Calculated properties

Tm2Te3 (thulium(III) telluride) (space group Fddd, #70), (100) face by DFT (r2SCAN) → surface energy 0.40 J/m2
LaThB4C2 (122) (space group Pbam, #55) by DFT (r2SCAN) → surface energy 1.40 J/m2